## orthorhombic HfTi$_{2}$Ru$_{4}$Al [Pmmm, No. 47]
r²SCAN results
calculated band gap: 0.0 eV

## Tl3In2I5 [C2/m], (110) surface, 9.2 Å film
HSE results
calculated band gap: 2.8 eV

## trigonal Hf$_{2}$VN$_{3}$ [P$\bar{3}$m1, No. 164]
HSE12+SOC results
remark: doubtful
calculated band gap: 0.0 eV

## pyrochlore Lu2Ti2O7 [Fd-3m]
HSE results
calculated band gap: 4.3 eV

## BaCo2Ga5 [Immm], (010) surface, 13.7 Å film
GGA-PBEsol results
calculated band gap: 0.0 eV

## (100)-oriented tetragonal BaAu$_{2}$BiSb surface [P4/nmm, No. 129], film 9.9 angstroms in thickness
HSE results
calculated band gap: 0.0 eV

## monoclinic LuHOS [P2$_{1}$/m, No. 11]
HSE results
calculated band gap: 3.8 eV

## (010)-oriented monoclinic Ge$_{9}$C surface [Cm, No. 8], film 3.9 angstroms in thickness
HSE results
remark: doubtful
calculated band gap: 0.4 eV

## rhombohedral ordered Hf$_{0.75}$Zr$_{0.25}$S$_{2}$ [R$\bar{3}$m, No. 166]
GLLB-SC results
calculated band gap: 2.1 eV

## tetragonal Ga$_{2}$VPO$_{8}$ [P$\bar{4}$, No. 81]
SG4 results
calculated band gap: 3.5 eV

## triclinic Au$_{5}$BiS$_{4}$ [P$\bar{1}$, No. 2]
r2SCAN+SOC results
calculated band gap: 0.0 eV

## WRu$_{5}$, (10-10) film, thickness ≈ 8 Å, indexed as {11-20} in the underlying hexagonal cell, Cu substituted for the outermost Ru
GGA-PBEsol results
calculated band gap: 0.0 eV

## tetragonal NaLuO$_{2}$ [I4$_{1}$/amd, No. 141]
GGA-PBEsol results
calculated band gap: 3.8 eV

## monoclinic K$_{2}$SrZn$_{2}$Se$_{4}$ [C2/m, No. 12]
MVS results
calculated band gap: 2.7 eV

## BaTiO3 [C2/c], (001) surface, 8.9 Å film
HISS results
calculated band gap: 5.9 eV
experimental value: bulk BaTiO3 (tetragonal, P4mm): band gap 3.3 eV

## (10$\bar{1}$0)-oriented hexagonal Pd$_{6}$Ge$_{2}$As surface [P$\bar{6}$2m, No. 189], film 11.9 angstroms in thickness
HSE03 results
calculated band gap: 0.0 eV